EuIrAgH₆ (space group F4̄3m) by r2SCAN meta-GGA → mean vibrational wavenumber of the Eu sublattice 101 cm⁻¹, mean vibrational wavenumber of the Ir sublattice 118 cm⁻¹, mean vibrational wavenumber of the Ag sublattice 51 cm⁻¹, mean vibrational wavenumber of the H sublattice 1083 cm⁻¹